crystal & symmetry & theory & result \\
\hline
Ba$_2$La$_4$CuPtO$_{10}$ & Cmmm & r²SCAN+U & site moments (Cu) 0.63 μB \\
Co$_3$Ni$_3$Cu & P6$_3$/m & DFT (r2SCAN) & quadrupole coupling size (Ni) 5.25 MHz; highest NQR line (Ni) 2.75 MHz; field gradient Vzz (Cu) -0.19 ×10²¹ V/m²; field gradient's asymmetry (Cu) 0.00; quadrupole coupling size (Cu) 0.994 MHz; highest NQR line (Cu) 0.497 MHz \\
Ba2AlBi2 & Ibam & r²SCAN+rVV10 & resistivity times mean free path along worst axis 49.4 ×10⁻¹⁶ Ω m² \\
RbCaZrF$_7$ & Cmcm & DFT (r2SCAN) & field gradient Vzz (Rb) -4.48 ×10²¹ V/m²; field gradient's asymmetry (Rb) 0.57; quadrupole coupling size (Rb) 14.4 MHz; highest NQR line (Rb) 7.61 MHz; field gradient Vzz (Ca) -1.56 ×10²¹ V/m²; field gradient's asymmetry (Ca) 0.79 \\
diphosphorus triselenide (P$_2$Se$_3$) & P2$_1$/c & hybrid DFT (HSE06) & calculated band gap 2.48 eV \\
Rh3PdGe2 & Pmc21 & DFT (r2SCAN) & interband ε2 (0.5 eV) 70; interband ε2 (0.75 eV) 54; interband ε2 (1 eV) 47; interband ε2 (1.25 eV) 39; interband ε2 (1.5 eV) 28; interband ε2 (2 eV) 20 \\
YPd4Al3 & R-3m & DFT (r2SCAN) & field gradient Vzz (Y) -2.77 ×10²¹ V/m²; field gradient's asymmetry (Y) 0.00 \\
AgTiS$_2$ & R$\bar{3}$m & DFT (r2SCAN) & mean interband ε2 from 800 to 2500 nm 7.7 \\
NaCuMnSe$_2$S & Cmcm & DFT (r2SCAN) & energy of formation -0.74 eV per atom \\
RbMgSnTe$_3$ & P2$_1$/m & r²SCAN+rVV10 & volume 36.5 Å³ per atom \\
Y$_2$Rh$_3$Al & R$\bar{3}$m & DFT (r2SCAN) & bulk modulus 138 GPa \\
Cd$_5$SeS$_4$ & R3m & r²SCAN + SOC & valence spin splitting 0.00 meV; conduction spin splitting 0.00 meV \\
LiCaMnH$_8$ & I$\bar{4}$ & DFT (r2SCAN) & hole mass (in the ab plane) 6.1 m_e \\
C$_{14}$H$_{15}$FO$_3$S & P$\bar{1}$ & r²SCAN+rVV10 & electrons per atom (filled shells, S 3p) 4.0; band centre from the valence band top (filled shells, S 3p) -2.08 eV; electrons per atom (filled shells, F 2p) 5.3; band centre from the valence band top (filled shells, F 2p) -6.00 eV \\
Sc$_9$GaAl$_2$ & P4/mmm & DFT (r2SCAN) & net moment 0.45 μB per atom \\
CsNaB2Br8 & P-3 & r²SCAN+rVV10 shifted to the HSE06 gap & refractive index at long wavelengths 1.80; electronic permittivity 3.25; refractive index at 589 nm 1.83; birefringence at long wavelengths 0.013; birefringence at 589 nm 0.014; Abbe number 38 \\
Y$_2$Ir$_3$AlSi$_4$ & P$\bar{4}$m2 & DFT (r2SCAN) & reflectance (450 nm) 41 %; reflectance (550 nm) 46 %; reflectance (633 nm) 55 %; reflectance (650 nm) 56 % \\
Li$_2$AgYBr$_6$ & C2 & r²SCAN+rVV10 & nearest neighbours (Li–Br) 2.72 Å; nearest neighbours (Y–Br) 2.79 Å; nearest neighbours (Ag–Br) 2.82 Å \\
AmHf(BO$_3$)$_2$ & R$\bar{3}$c & DFT (r2SCAN) & nearest neighbours (B–O) 1.37 Å; nearest neighbours (Hf–O) 2.08 Å; nearest neighbours (Am–O) 2.58 Å \\
TlUO$_3$ & Pm$\bar{3}$m & r²SCAN+U & sizes of spin moments (with spin-orbit coupling, U) 0.87 μB \\
C$_{10}$H$_{10}$N$_4$O$_2$ & C2/c & r²SCAN+rVV10 & mean Bader charge (C) 0.64 e; mean Bader charge (H) 0.11 e; mean Bader charge (O) -1.21 e; mean Bader charge (N) -1.27 e \\
Cu2AsSe3 & Fdd2 & DFT (r2SCAN) & energy of formation -0.13 eV per atom \\
half-Heusler TiNiPb & F-43m & DFT (r2SCAN) & volume 18.0 Å³ per atom \\
FePd$_4$Cu$_3$ & P4/mmm & DFT (r2SCAN) & shear modulus 52.1 GPa; Young's modulus 142 GPa; Poisson ratio 0.37; density 10.4 g/cm³; hydrostatic bulk modulus 176 GPa; universal anisotropy index 5.5 \\